Relaxed structures from a DFT study of Mo substituting for Al at the coincidence interface of RuAl(110) with O-terminated α-quartz SiO2(0001)

They can include metastable forms and reference structures, such as a clean host or a free molecule. Learned potentials proposed many of the starting structures, and made any amorphous part.

A periodic cell (Al65MoO72Ru66Si30), relaxed in r2SCAN with the first 38 atoms held:
234
Lattice="0 8.4365 0 -14.9137 0 0 -0.4803 -0.4658 24.4985" pbc="T T T"
Si -7.204 1.386 21.048
Si -12.244 1.448 21.085
Si -4.684 5.603 21.059
Si -9.737 5.685 21.062
Si -2.287 1.564 21.209
Si -14.626 5.866 21.15
O -5.94 1.934 21.897
O -3.353 5.96 21.913
O -13.342 0.714 22.037
O -10.944 1.733 22.004
O -10.786 4.905 22.041
O -5.75 5.009 22.131
O -13.321 6.007 22.081
O -8.534 6.11 22.073
O -8.107 0.61 22.187
O -1.005 1.626 22.215
O -3.445 1.168 22.319
O -0.766 5.387 22.341
Al -2.356 5.418 23.339
Al -5.171 1.172 23.378
Al -14.395 1.254 23.397
Ru -10.044 3.383 23.498
Ru -6.549 3.363 23.513
Al -11.093 0.989 23.643
Al -8.234 5.227 23.639
Al -11.251 5.661 23.627
Ru -9.485 7.542 23.556
Ru -12.856 7.611 23.581
Ru -3.693 7.573 23.608
Al -8.305 1.555 23.715
Ru -0.801 3.388 23.709
Al -14.129 5.356 23.68
Ru -6.838 7.683 23.672
Al -2.236 1.227 23.808
Ru -3.743 3.349 23.796
Al -5.337 5.646 23.759
Ru -0.823 7.485 23.801
Ru -12.723 3.238 23.884
Ru -6.245 1.718 1.104
Ru -12.246 1.818 1.052
Ru -3.242 5.91 1.109
Ru -9.246 5.96 1.14
Ru -0.345 6.01 1.144
Ru -9.264 1.729 1.183
Ru -0.245 1.704 1.195
Ru -3.34 1.764 1.183
Al -7.768 3.844 1.162
Al -4.849 3.87 1.249
Ru -12.218 5.928 1.178
Ru -6.304 5.968 1.179
Al -10.742 8.051 1.158
Al -4.76 8.056 1.198
Al -1.743 3.821 1.293
Al -13.817 3.897 1.322
Al -10.636 3.877 1.317
Al -13.65 8.062 1.257
Al -7.782 8.069 1.258
Al -1.862 8.107 1.271
Al -13.693 1.732 3.315
Al -10.761 1.746 3.308
Al -7.736 1.718 3.291
Al -4.817 1.747 3.304
Al -1.791 1.732 3.293
Ru -12.232 3.847 3.341
Ru -3.295 3.839 3.312
Ru -6.3 3.858 3.298
Al -10.725 5.942 3.316
Al -4.758 5.949 3.273
Al -13.73 5.958 3.312
Al -7.788 5.973 3.31
Al -1.802 5.958 3.309
Ru -12.207 8.056 3.307
Ru -9.27 8.07 3.31
Ru -6.263 8.055 3.315
Ru -3.304 8.069 3.301
Ru -0.294 8.062 3.297
Ru -9.216 3.829 3.351
Ru -0.305 3.843 3.37
Ru -6.268 1.736 5.434
Ru -3.293 1.745 5.388
Ru -0.289 1.74 5.419
Al -10.769 3.838 5.432
Al -7.723 3.847 5.446
Al -1.822 3.847 5.43
Al -4.798 3.855 5.396
Ru -6.265 5.968 5.408
Ru -3.28 5.963 5.403
Ru -0.314 5.953 5.431
Al -13.755 8.051 5.394
Al -10.713 8.06 5.416
Al -7.79 8.069 5.413
Al -4.757 8.071 5.398
Al -1.781 8.076 5.376
Ru -12.244 1.704 5.452
Ru -9.25 1.75 5.453
Al -13.683 3.848 5.457
Ru -9.251 5.937 5.461
Ru -12.232 5.963 5.456
Al -10.788 1.723 7.505
Al -7.748 1.73 7.523
Al -4.729 1.766 7.522
Al -1.806 1.762 7.457
Ru -0.305 3.849 7.507
Ru -3.34 3.873 7.509
Al -13.761 5.918 7.522
Al -10.755 5.941 7.517
Al -7.744 5.979 7.482
Al -4.752 5.979 7.468
Ru -12.281 8.045 7.544
Ru -6.256 8.095 7.498
Ru -3.22 8.083 7.478
Al -13.73 1.765 7.556
Ru -9.218 3.832 7.618
Ru -6.291 3.848 7.624
Al -1.799 5.971 7.56
Ru -0.274 8.073 7.572
Ru -12.159 3.824 7.702
Ru -9.3 8.074 7.699
Al -4.657 8.205 9.434
Al -1.843 3.971 9.452
Ru -9.344 1.673 9.601
Al -13.928 3.837 9.62
Ru -9.252 6.002 9.58
Ru -6.242 6 9.603
Ru -0.386 1.726 9.665
Ru -6.214 1.778 9.713
Ru -7.838 3.902 9.733
Al -4.715 3.858 9.693
Ru -12.3 5.846 9.672
Ru -13.634 8.032 9.679
Al -1.784 8.02 9.668
Ru -11.05 8.055 9.74
Mo -7.545 8.083 9.734
Ru -12.278 1.782 9.836
Ru -3.138 1.797 9.763
Ru -3.392 6.032 9.766
Ru -0.299 5.965 9.787
Ru -10.413 3.859 9.875
Ru -9.259 7.913 11.45
Al -7.833 1.924 11.512
Ru -12.232 3.592 11.481
Al -10.805 5.918 11.639
Al -4.877 6.722 11.612
Al -4.633 1.576 11.718
Al -1.481 2.587 11.725
Al -1.968 5.664 11.729
Al -14.064 1.104 11.773
Al -7.625 5.968 11.79
Al -13.598 6.27 11.926
Al -10.526 1.822 11.992
O -4.668 -0.03 12.647
O -2.26 3.987 12.656
O -7.647 4.554 12.805
O -14.463 8.017 12.799
O -8.938 2.39 12.905
O -13.541 4.635 12.869
O -11.96 6.64 12.941
O -6.259 6.657 12.908
O -14.927 2.371 12.963
O -10.458 0.388 13.096
O -4.54 2.668 13.076
O -1.798 6.647 13.145
Si -8.419 3.642 13.83
Si -3.466 3.617 13.755
Si -0.81 7.674 13.838
Si -5.715 7.898 13.816
Si -14.075 3.477 13.873
Si -11.255 7.718 13.956
O -6.81 0.54 14.301
O -1.669 0.527 14.349
O -4.17 4.957 14.324
O -9.653 4.406 14.557
O -12.937 2.664 14.724
O -12.371 0.076 14.809
O -14.986 4.305 14.922
O -2.719 2.873 14.979
O -7.444 3.013 14.967
O -10.235 6.947 14.959
O -15.031 6.996 15.135
O -4.957 7.318 15.115
Si -2.108 1.509 15.565
Si -7.082 1.561 15.562
Si -4.472 5.86 15.635
Si -12.353 1.457 15.651
Si -9.677 5.603 15.659
Si -14.657 5.603 15.835
O -10.84 1.752 16.153
O -13.089 5.658 16.212
O -8.174 5.83 16.216
O -5.728 1.68 16.421
O -0.793 1.883 16.41
O -3.095 6.043 16.448
O -8.312 1.026 16.466
O -3.201 0.863 16.566
O -5.625 5.225 16.582
O -10.625 5.164 16.89
O -13.258 1.206 16.96
Si -9.711 1.313 17.242
O -0.6 5.439 17.184
Si -7.06 5.411 17.324
Si -4.56 1.14 17.396
Si -12.108 5.417 17.472
Si -14.73 1.382 17.579
Si -2.136 5.543 17.64
O -10.122 -0.051 18.019
O -4.989 -0.249 18.08
O -7.466 4.041 18.087
O -2.596 4.083 18.125
O -0.37 -0.008 18.182
O -9.56 2.512 18.314
O -12.611 4.114 18.28
O -6.991 6.58 18.438
O -12.105 6.702 18.453
O -4.343 2.221 18.582
O -14.671 2.49 18.75
O -2.19 6.604 18.858
Si -8.567 3.48 19.149
Si -6.026 7.631 19.187
Si -11.1 7.763 19.156
Si -3.541 3.439 19.252
Si -13.643 3.557 19.389
Si -1.228 7.784 19.384
O -6.89 0.396 19.812
O -11.963 0.53 19.789
O -4.531 4.557 19.834
O -9.346 4.718 19.822
O -14.525 4.76 19.999
O -2.176 0.45 20.068
O -7.915 2.658 20.363
O -10.3 7.032 20.351
O -5.216 6.971 20.4
O -2.617 2.959 20.497
O -15.12 7.247 20.508
O -12.826 2.869 20.584

A periodic cell (Al65MoO72Ru66Si30), relaxed in r2SCAN with the first 38 atoms held:
234
Lattice="0 8.4365 0 -14.9137 0 0 -0.4803 -0.4658 24.4985" pbc="T T T"
Si -7.204 1.386 21.048
Si -12.244 1.448 21.085
Si -4.684 5.603 21.059
Si -9.737 5.685 21.062
Si -2.287 1.564 21.209
Si -14.626 5.866 21.15
O -5.94 1.934 21.897
O -3.353 5.96 21.913
O -13.342 0.714 22.037
O -10.944 1.733 22.004
O -10.786 4.905 22.041
O -5.75 5.009 22.131
O -13.321 6.007 22.081
O -8.534 6.11 22.073
O -8.107 0.61 22.187
O -1.005 1.626 22.215
O -3.445 1.168 22.319
O -0.766 5.387 22.341
Al -2.356 5.418 23.339
Al -5.171 1.172 23.378
Al -14.395 1.254 23.397
Ru -10.044 3.383 23.498
Ru -6.549 3.363 23.513
Al -11.093 0.989 23.643
Al -8.234 5.227 23.639
Al -11.251 5.661 23.627
Ru -9.485 7.542 23.556
Ru -12.856 7.611 23.581
Ru -3.693 7.573 23.608
Al -8.305 1.555 23.715
Ru -0.801 3.388 23.709
Al -14.129 5.356 23.68
Ru -6.838 7.683 23.672
Al -2.236 1.227 23.808
Ru -3.743 3.349 23.796
Al -5.337 5.646 23.759
Ru -0.823 7.485 23.801
Ru -12.723 3.238 23.884
Ru -6.242 1.716 1.101
Ru -12.247 1.815 1.055
Ru -3.24 5.911 1.11
Ru -9.245 5.958 1.139
Ru -0.342 6.009 1.145
Ru -9.263 1.728 1.181
Ru -0.243 1.702 1.196
Ru -3.337 1.761 1.184
Al -7.768 3.842 1.161
Al -4.845 3.868 1.243
Ru -12.218 5.929 1.181
Ru -6.302 5.966 1.179
Al -10.741 8.05 1.161
Al -4.756 8.055 1.199
Al -1.74 3.82 1.293
Al -13.815 3.896 1.324
Al -10.639 3.875 1.314
Al -13.651 8.061 1.262
Al -7.781 8.067 1.257
Al -1.86 8.106 1.279
Al -13.695 1.728 3.323
Al -10.757 1.739 3.305
Al -7.731 1.717 3.283
Al -4.814 1.741 3.303
Al -1.786 1.727 3.3
Ru -12.229 3.843 3.344
Ru -9.218 3.825 3.341
Ru -3.293 3.834 3.305
Ru -6.292 3.856 3.288
Al -10.721 5.941 3.317
Al -4.752 5.946 3.268
Al -13.728 5.955 3.322
Al -7.789 5.965 3.306
Al -1.798 5.956 3.313
Ru -12.208 8.052 3.317
Ru -9.265 8.066 3.309
Ru -6.259 8.05 3.317
Ru -3.304 8.066 3.313
Ru -0.29 8.058 3.309
Ru -0.301 3.84 3.37
Ru -9.239 1.743 5.44
Ru -6.266 1.735 5.425
Ru -3.293 1.733 5.392
Ru -0.284 1.738 5.438
Al -10.758 3.831 5.423
Al -7.716 3.842 5.426
Al -4.787 3.848 5.382
Al -1.827 3.839 5.417
Ru -0.31 5.939 5.443
Ru -6.259 5.956 5.395
Ru -3.279 5.96 5.402
Al -13.749 8.044 5.412
Al -10.706 8.054 5.421
Al -7.782 8.06 5.413
Al -4.767 8.066 5.425
Al -1.771 8.067 5.396
Ru -12.234 1.704 5.459
Al -13.682 3.842 5.46
Ru -9.247 5.925 5.457
Ru -12.222 5.954 5.471
Al -10.758 1.716 7.495
Al -7.738 1.704 7.527
Al -4.741 1.743 7.532
Al -1.819 1.743 7.454
Ru -0.297 3.836 7.539
Ru -3.337 3.86 7.5
Al -13.754 5.924 7.516
Al -10.732 5.929 7.54
Al -7.725 5.982 7.482
Al -4.757 5.977 7.466
Ru -6.273 8.081 7.506
Ru -3.216 8.07 7.499
Al -13.705 1.733 7.553
Ru -9.205 3.824 7.582
Ru -6.285 3.832 7.58
Al -1.806 5.966 7.555
Ru -12.267 8.036 7.579
Ru -9.317 8.055 7.646
Ru -0.263 8.06 7.623
Ru -12.172 3.818 7.738
Al -4.709 8.194 9.43
Al -1.902 3.958 9.468
Ru -9.31 1.653 9.594
Ru -9.165 6.01 9.612
Ru -6.215 5.955 9.595
Ru -12.174 1.727 9.748
Ru -0.385 1.731 9.661
Ru -6.216 1.783 9.717
Mo -13.923 3.785 9.742
Al -4.753 3.833 9.683
Ru -7.814 3.881 9.683
Ru -12.299 5.847 9.657
Ru -13.604 8.037 9.728
Al -1.815 8.003 9.688
Al -7.565 8.092 9.663
Ru -3.134 1.781 9.773
Ru -10.396 3.864 9.839
Ru -0.292 5.909 9.793
Ru -3.392 6.021 9.771
Ru -10.987 8.004 9.764
Al -7.832 1.89 11.51
Ru -12.303 3.66 11.477
Ru -9.272 7.875 11.478
Al -4.888 6.729 11.611
Al -4.66 1.573 11.717
Al -1.494 2.583 11.733
Al -1.982 5.667 11.741
Al -10.81 5.916 11.652
Al -13.983 1.186 11.776
Al -7.593 5.925 11.751
Al -10.542 1.816 11.91
Al -13.597 6.357 11.96
O -4.666 -0.031 12.659
O -2.272 3.998 12.655
O -7.606 4.545 12.811
O -14.446 8.055 12.797
O -8.975 2.425 12.864
O -13.566 4.705 12.902
O -11.968 6.67 12.944
O -6.302 6.696 12.88
O -14.945 2.399 12.966
O -10.459 0.407 13.057
O -4.551 2.671 13.072
O -1.775 6.669 13.134
Si -3.482 3.624 13.751
Si -8.434 3.651 13.807
Si -0.798 7.704 13.831
Si -5.737 7.909 13.811
Si -14.088 3.51 13.871
Si -11.248 7.749 13.941
O -1.667 0.549 14.342
O -6.829 0.554 14.297
O -4.185 4.97 14.311
O -9.662 4.446 14.517
O -12.942 2.699 14.719
O -12.361 0.116 14.791
O -15.007 4.316 14.934
O -10.229 6.982 14.948
O -2.735 2.887 14.979
O -7.494 3.01 14.967
O -15.027 7.018 15.128
O -4.997 7.313 15.112
Si -12.359 1.489 15.644
Si -2.123 1.522 15.56
Si -7.107 1.567 15.563
Si -9.683 5.625 15.638
Si -4.493 5.861 15.63
Si -14.67 5.622 15.833
O -10.85 1.778 16.16
O -13.102 5.67 16.213
O -8.183 5.837 16.21
O -5.751 1.691 16.42
O -0.82 1.894 16.424
O -3.117 6.049 16.445
O -3.227 0.863 16.543
O -8.328 1.021 16.471
O -5.639 5.215 16.576
O -13.276 1.219 16.941
O -10.636 5.176 16.864
Si -9.725 1.317 17.245
O -0.616 5.468 17.18
Si -7.073 5.41 17.318
Si -4.576 1.146 17.386
Si -12.113 5.419 17.464
Si -14.741 1.389 17.577
Si -2.153 5.555 17.636
O -10.14 -0.051 18.012
O -5.002 -0.243 18.073
O -7.481 4.04 18.079
O -2.6 4.093 18.123
O -0.372 -0.005 18.181
O -9.569 2.507 18.326
O -12.611 4.111 18.269
O -6.995 6.577 18.436
O -12.108 6.694 18.457
O -4.343 2.225 18.571
O -14.672 2.492 18.752
O -2.206 6.615 18.855
Si -8.572 3.478 19.15
Si -3.542 3.44 19.248
Si -6.031 7.629 19.184
Si -11.106 7.76 19.157
Si -13.639 3.558 19.385
Si -1.232 7.785 19.382
O -6.894 0.393 19.814
O -11.969 0.526 19.791
O -4.533 4.554 19.836
O -9.348 4.717 19.822
O -14.519 4.761 19.998
O -2.177 0.451 20.069
O -10.299 7.032 20.349
O -7.911 2.66 20.362
O -5.215 6.969 20.394
O -2.618 2.956 20.493
O -15.125 7.243 20.504
O -12.821 2.869 20.579

A periodic cell (Al65MoO72Ru66Si30), relaxed in r2SCAN with the first 38 atoms held:
234
Lattice="0 8.4365 0 -14.9137 0 0 -0.4803 -0.4658 24.4985" pbc="T T T"
Si -7.204 1.386 21.048
Si -12.244 1.448 21.085
Si -4.684 5.603 21.059
Si -9.737 5.685 21.062
Si -2.287 1.564 21.209
Si -14.626 5.866 21.15
O -5.94 1.934 21.897
O -3.353 5.96 21.913
O -13.342 0.714 22.037
O -10.944 1.733 22.004
O -10.786 4.905 22.041
O -5.75 5.009 22.131
O -13.321 6.007 22.081
O -8.534 6.11 22.073
O -8.107 0.61 22.187
O -1.005 1.626 22.215
O -3.445 1.168 22.319
O -0.766 5.387 22.341
Al -2.356 5.418 23.339
Al -5.171 1.172 23.378
Al -14.395 1.254 23.397
Ru -10.044 3.383 23.498
Ru -6.549 3.363 23.513
Al -11.093 0.989 23.643
Al -8.234 5.227 23.639
Al -11.251 5.661 23.627
Ru -9.485 7.542 23.556
Ru -12.856 7.611 23.581
Ru -3.693 7.573 23.608
Al -8.305 1.555 23.715
Ru -0.801 3.388 23.709
Al -14.129 5.356 23.68
Ru -6.838 7.683 23.672
Al -2.236 1.227 23.808
Ru -3.743 3.349 23.796
Al -5.337 5.646 23.759
Ru -0.823 7.485 23.801
Ru -12.723 3.238 23.884
Ru -6.242 1.721 1.101
Ru -12.248 1.82 1.053
Ru -3.241 5.916 1.111
Ru -9.245 5.964 1.138
Ru -0.344 6.017 1.144
Ru -9.264 1.73 1.18
Ru -0.246 1.706 1.196
Ru -3.339 1.765 1.183
Al -7.771 3.846 1.16
Al -4.842 3.873 1.241
Ru -12.219 5.933 1.179
Ru -6.304 5.97 1.179
Al -10.742 8.055 1.16
Al -4.759 8.059 1.198
Al -1.741 3.826 1.289
Al -13.82 3.901 1.32
Al -10.639 3.881 1.309
Al -13.649 8.067 1.261
Al -7.782 8.072 1.259
Al -1.864 8.111 1.278
Al -13.692 1.737 3.318
Al -10.76 1.749 3.305
Al -7.736 1.726 3.281
Al -4.811 1.75 3.303
Al -1.796 1.735 3.292
Ru -9.224 3.833 3.331
Ru -3.288 3.844 3.305
Ru -12.237 3.854 3.333
Ru -6.29 3.863 3.28
Al -10.722 5.949 3.315
Al -13.732 5.966 3.316
Al -7.795 5.973 3.31
Al -4.752 5.953 3.269
Al -1.799 5.967 3.312
Ru -12.206 8.062 3.314
Ru -9.267 8.075 3.314
Ru -6.261 8.058 3.319
Ru -3.31 8.074 3.312
Ru -0.293 8.07 3.304
Ru -0.308 3.85 3.37
Ru -6.267 1.743 5.418
Ru -3.292 1.748 5.399
Ru -0.301 1.745 5.413
Ru -9.243 1.756 5.443
Al -10.786 3.844 5.397
Al -13.69 3.858 5.448
Al -7.712 3.854 5.393
Al -4.779 3.859 5.368
Al -1.821 3.856 5.436
Ru -6.258 5.971 5.393
Ru -3.279 5.974 5.406
Ru -0.314 5.966 5.438
Al -13.751 8.063 5.411
Al -10.702 8.067 5.437
Al -7.79 8.07 5.425
Al -4.769 8.08 5.434
Al -1.786 8.081 5.386
Ru -12.236 1.711 5.453
Ru -9.257 5.931 5.466
Ru -12.232 5.983 5.459
Al -10.753 1.72 7.514
Al -7.731 1.71 7.514
Al -13.756 1.771 7.504
Al -4.744 1.754 7.541
Al -1.807 1.774 7.479
Ru -9.247 3.811 7.515
Ru -6.272 3.848 7.53
Ru -3.348 3.876 7.506
Ru -0.304 3.861 7.516
Al -13.756 5.933 7.528
Al -10.761 5.956 7.549
Al -7.73 6.002 7.468
Al -4.753 6.001 7.472
Ru -6.278 8.098 7.519
Ru -3.212 8.088 7.503
Al -1.801 5.972 7.57
Ru -12.263 8.065 7.592
Ru -0.282 8.08 7.585
Ru -12.156 3.845 7.665
Ru -9.316 8.063 7.7
Al -4.714 8.216 9.443
Ru -7.86 3.977 9.543
Al -1.849 3.961 9.46
Ru -12.251 1.789 9.636
Al -13.895 3.83 9.621
Ru -6.233 5.989 9.589
Ru -9.167 6.088 9.642
Ru -9.283 1.67 9.676
Ru -0.353 1.74 9.678
Ru -6.248 1.83 9.726
Al -4.757 3.857 9.671
Ru -10.444 3.954 9.741
Ru -12.331 5.852 9.711
Ru -13.638 8.049 9.698
Al -1.781 8.038 9.693
Al -7.552 8.153 9.733
Ru -3.15 1.793 9.769
Ru -3.388 6.035 9.77
Ru -0.297 5.97 9.787
Ru -11.029 8.047 9.825
Ru -12.253 3.559 11.542
Ru -9.293 7.77 11.544
Al -7.703 2.551 11.552
Al -4.916 6.687 11.603
Al -4.71 1.554 11.71
Mo -10.64 1.807 11.698
Al -1.492 2.548 11.734
Al -1.977 5.648 11.733
Al -10.848 5.846 11.691
Al -13.961 1.166 11.791
Al -7.562 5.826 11.75
Al -13.618 6.299 11.967
O -4.769 -0.085 12.628
O -2.279 3.965 12.652
O -7.518 4.239 12.663
O -14.447 8.019 12.79
O -8.938 2.333 12.924
O -13.587 4.63 12.872
O -14.957 2.353 12.993
O -11.997 6.604 12.999
O -6.337 6.566 12.957
O -10.442 0.304 13.078
O -4.547 2.617 13.093
O -1.767 6.622 13.149
Si -3.476 3.583 13.755
Si -0.793 7.671 13.831
Si -5.778 7.838 13.824
Si -14.108 3.474 13.885
Si -8.411 3.566 13.851
Si -11.277 7.695 13.979
O -6.851 0.488 14.337
O -1.678 0.505 14.341
O -4.188 4.92 14.327
O -9.554 4.513 14.471
O -12.947 2.688 14.739
O -12.377 0.105 14.801
O -15.008 4.307 14.94
O -2.719 2.853 14.982
O -7.469 2.981 15.021
O -10.263 6.97 15.022
O -15.011 7.004 15.133
O -4.973 7.283 15.106
Si -7.087 1.515 15.593
Si -2.102 1.49 15.56
Si -4.472 5.833 15.634
Si -12.35 1.478 15.652
Si -9.655 5.627 15.665
Si -14.654 5.609 15.838
O -10.829 1.764 16.147
O -13.082 5.648 16.204
O -8.163 5.849 16.242
O -5.719 1.654 16.422
O -0.779 1.861 16.393
O -3.091 6.028 16.436
O -8.311 1 16.51
O -3.188 0.845 16.572
O -5.62 5.206 16.596
O -10.618 5.102 16.85
O -13.242 1.216 16.969
O -0.593 5.46 17.192
Si -9.72 1.311 17.255
Si -7.049 5.405 17.344
Si -4.546 1.129 17.4
Si -12.092 5.391 17.454
Si -14.722 1.381 17.576
Si -2.133 5.548 17.638
O -10.137 -0.051 18.023
O -4.979 -0.256 18.089
O -7.472 4.032 18.09
O -2.586 4.088 18.129
O -0.358 -0.008 18.185
O -9.572 2.512 18.325
O -12.606 4.097 18.268
O -12.076 6.673 18.437
O -6.976 6.569 18.46
O -4.334 2.224 18.575
O -14.679 2.497 18.742
O -2.197 6.616 18.848
Si -8.574 3.477 19.154
Si -6.018 7.633 19.198
Si -11.107 7.754 19.16
Si -3.537 3.443 19.251
Si -13.643 3.556 19.382
Si -1.227 7.787 19.381
O -6.887 0.401 19.808
O -11.978 0.514 19.794
O -4.531 4.562 19.828
O -9.349 4.721 19.818
O -14.516 4.763 19.995
O -2.174 0.456 20.063
O -7.92 2.658 20.367
O -10.3 7.033 20.355
O -5.211 6.979 20.414
O -2.62 2.96 20.5
O -15.126 7.244 20.507
O -12.825 2.865 20.575

A periodic cell (Al65MoO72Ru66Si30), relaxed in r2SCAN with the first 38 atoms held:
234
Lattice="0 8.4365 0 -14.9137 0 0 -0.4803 -0.4658 24.4985" pbc="T T T"
Si -7.204 1.386 21.048
Si -12.244 1.448 21.085
Si -4.684 5.603 21.059
Si -9.737 5.685 21.062
Si -2.287 1.564 21.209
Si -14.626 5.866 21.15
O -5.94 1.934 21.897
O -3.353 5.96 21.913
O -13.342 0.714 22.037
O -10.944 1.733 22.004
O -10.786 4.905 22.041
O -5.75 5.009 22.131
O -13.321 6.007 22.081
O -8.534 6.11 22.073
O -8.107 0.61 22.187
O -1.005 1.626 22.215
O -3.445 1.168 22.319
O -0.766 5.387 22.341
Al -2.356 5.418 23.339
Al -5.171 1.172 23.378
Al -14.395 1.254 23.397
Ru -10.044 3.383 23.498
Ru -6.549 3.363 23.513
Al -11.093 0.989 23.643
Al -8.234 5.227 23.639
Al -11.251 5.661 23.627
Ru -9.485 7.542 23.556
Ru -12.856 7.611 23.581
Ru -3.693 7.573 23.608
Al -8.305 1.555 23.715
Ru -0.801 3.388 23.709
Al -14.129 5.356 23.68
Ru -6.838 7.683 23.672
Al -2.236 1.227 23.808
Ru -3.743 3.349 23.796
Al -5.337 5.646 23.759
Ru -0.823 7.485 23.801
Ru -12.723 3.238 23.884
Ru -6.241 1.721 1.103
Ru -12.247 1.82 1.052
Ru -3.242 5.914 1.11
Ru -9.244 5.96 1.14
Ru -0.342 6.015 1.146
Ru -9.264 1.733 1.181
Ru -0.245 1.705 1.197
Ru -3.338 1.765 1.184
Al -7.766 3.845 1.162
Al -4.843 3.872 1.248
Ru -12.217 5.931 1.178
Ru -6.303 5.969 1.178
Al -10.737 8.053 1.154
Al -4.758 8.058 1.2
Al -1.742 3.824 1.292
Al -13.818 3.9 1.325
Al -10.637 3.88 1.313
Al -13.65 8.066 1.258
Al -7.783 8.072 1.253
Al -1.864 8.11 1.275
Al -13.695 1.739 3.323
Al -7.736 1.727 3.286
Al -4.809 1.75 3.311
Al -1.792 1.736 3.306
Al -10.754 1.75 3.307
Ru -9.218 3.835 3.342
Ru -3.289 3.844 3.314
Ru -12.228 3.851 3.339
Ru -6.293 3.862 3.291
Al -10.722 5.948 3.317
Al -13.724 5.964 3.315
Al -7.786 5.973 3.309
Al -4.756 5.954 3.271
Al -1.802 5.965 3.311
Ru -12.199 8.063 3.3
Ru -9.264 8.073 3.309
Ru -6.268 8.062 3.31
Ru -3.304 8.074 3.307
Ru -0.293 8.07 3.297
Ru -0.306 3.85 3.374
Ru -6.272 1.749 5.423
Ru -3.289 1.739 5.416
Ru -0.289 1.735 5.441
Al -10.764 3.845 5.423
Al -7.719 3.855 5.431
Al -4.786 3.857 5.39
Al -1.82 3.854 5.434
Ru -6.26 5.965 5.399
Ru -3.282 5.982 5.411
Ru -0.309 5.974 5.432
Al -13.725 8.059 5.369
Al -10.707 8.068 5.418
Al -7.783 8.074 5.417
Al -4.786 8.079 5.394
Al -1.782 8.081 5.383
Ru -12.234 1.714 5.451
Ru -9.244 1.758 5.45
Al -13.682 3.856 5.455
Ru -9.247 5.939 5.459
Ru -12.22 5.971 5.462
Al -10.777 1.726 7.521
Al -7.737 1.716 7.532
Al -13.71 1.781 7.543
Al -4.759 1.767 7.527
Al -1.8 1.793 7.5
Ru -3.348 3.875 7.524
Ru -0.299 3.865 7.518
Al -13.75 5.925 7.51
Al -1.8 5.949 7.541
Al -10.737 5.95 7.547
Al -7.729 6.002 7.482
Al -4.764 5.982 7.475
Ru -6.252 8.095 7.503
Ru -3.204 8.086 7.526
Ru -9.208 3.838 7.59
Ru -6.294 3.849 7.589
Ru -12.286 8.053 7.559
Ru -9.325 8.076 7.644
Ru -0.277 8.077 7.601
Ru -12.137 3.836 7.693
Al -1.845 3.934 9.459
Al -4.729 8.184 9.455
Ru -9.297 1.666 9.608
Al -13.885 3.869 9.602
Ru -9.17 6.032 9.607
Ru -6.225 5.974 9.6
Mo -1.762 8.093 9.637
Ru -6.212 1.791 9.723
Ru -0.317 1.765 9.676
Ru -7.828 3.896 9.695
Al -4.787 3.868 9.698
Ru -12.323 5.863 9.666
Ru -13.605 8.039 9.714
Ru -11.012 8.065 9.747
Al -7.569 8.105 9.655
Ru -12.279 1.786 9.827
Ru -3.184 1.783 9.773
Ru -10.391 3.875 9.847
Ru -3.35 6.034 9.772
Ru -0.335 5.975 9.807
Al -7.806 1.879 11.521
Ru -12.22 3.581 11.463
Ru -9.291 7.885 11.465
Al -10.821 5.917 11.629
Al -4.889 6.7 11.612
Al -4.659 1.556 11.739
Al -1.528 2.526 11.714
Al -14.087 1.083 11.802
Al -1.97 5.628 11.764
Al -7.599 5.939 11.755
Al -13.618 6.268 11.931
Al -10.499 1.821 11.98
O -4.665 -0.056 12.659
O -2.272 3.955 12.66
O -7.64 4.547 12.796
O -13.56 4.611 12.845
O -14.488 7.994 12.822
O -8.922 2.379 12.905
O -11.982 6.627 12.94
O -6.298 6.672 12.898
O -14.947 2.343 12.979
O -10.461 0.372 13.072
O -4.555 2.642 13.104
O -1.818 6.621 13.174
Si -8.409 3.637 13.824
Si -3.478 3.597 13.767
Si -5.727 7.889 13.82
Si -14.089 3.463 13.864
Si -11.258 7.707 13.941
Si -0.833 7.656 13.862
O -6.812 0.54 14.307
O -4.18 4.945 14.322
O -1.694 0.512 14.357
O -9.646 4.4 14.55
O -12.941 2.66 14.715
O -12.365 0.077 14.797
O -14.989 4.303 14.915
O -10.234 6.939 14.941
O -2.727 2.868 14.997
O -7.437 3.016 14.968
O -4.976 7.299 15.117
O -15.051 6.991 15.162
Si -12.351 1.456 15.642
Si -2.114 1.502 15.575
Si -7.08 1.565 15.566
Si -9.675 5.598 15.649
Si -4.478 5.846 15.636
Si -14.663 5.592 15.842
O -10.839 1.752 16.146
O -13.094 5.652 16.214
O -8.174 5.83 16.212
O -5.725 1.68 16.424
O -0.79 1.873 16.406
O -3.097 6.033 16.444
O -8.311 1.033 16.471
O -3.2 0.857 16.584
O -5.626 5.212 16.59
O -10.625 5.165 16.881
O -13.255 1.202 16.952
Si -9.714 1.315 17.24
O -0.604 5.415 17.19
Si -7.065 5.405 17.324
Si -4.564 1.136 17.404
Si -12.106 5.416 17.469
Si -14.725 1.378 17.576
Si -2.141 5.535 17.64
O -10.125 -0.051 18.015
O -4.998 -0.256 18.08
O -7.475 4.035 18.083
O -2.607 4.078 18.125
O -0.364 -0.01 18.184
O -9.57 2.511 18.317
O -12.605 4.114 18.282
O -6.996 6.572 18.441
O -12.103 6.701 18.45
O -4.351 2.214 18.594
O -14.666 2.49 18.744
O -2.19 6.604 18.852
Si -8.573 3.477 19.149
Si -6.033 7.626 19.189
Si -11.1 7.763 19.154
Si -3.547 3.435 19.256
Si -13.641 3.558 19.387
Si -1.229 7.783 19.382
O -6.894 0.393 19.813
O -11.963 0.529 19.79
O -4.535 4.555 19.836
O -9.348 4.717 19.822
O -14.523 4.759 19.999
O -2.175 0.45 20.067
O -10.299 7.031 20.349
O -7.917 2.656 20.362
O -5.218 6.97 20.401
O -2.618 2.959 20.499
O -15.124 7.245 20.508
O -12.827 2.868 20.584
